Q: What does r2SCAN meta-GGA give for SnSiF6 in Fm-3m?
A: The convex hull distance ΔE_hull is 58 meV per atom, the atomisation energy per atom is 4.64 eV atom⁻¹, the ρ_calc is 3.16 g/cm³ and the DFT+SOC formation energy is -2.980 eV atom⁻¹.